With a constant relaxation time in r2SCAN with spin-orbit coupling, we obtain for wurtzite-derived orthorhombic zinc tin nitride (Pna2₁, #33) (temperature: 300, doping: 20) a S (p-type, 10²⁰ cm⁻³, 300 K, constant τ) of 208 μV K⁻¹.

With a constant relaxation time in r2SCAN with spin-orbit coupling, we obtain for In₂GeSe (I-42d, #122) (temperature: 300, doping: 20) a S (p-type, 10²⁰ cm⁻³, 300 K, constant τ) of 185 μV K⁻¹.

With a constant relaxation time in r2SCAN with spin-orbit coupling, we obtain for MgHg2Te3 (Cc) (temperature: 300, doping: 20) a S (p-type, 10²⁰ cm⁻³, 300 K, constant τ) of 110 μV K⁻¹.